DFT results

According to r²SCAN, averaged at 300 K, over all directions, MgHgCd2S4 [I-42m] has a mean hole mass of 1.04 mₑ.